Simulation summary

1. tetragonal Sc$_{4}$AgAl$_{3}$ (space group I4/mmm, #139): r2SCAN mean atomic volume 19.6 Å^3/atom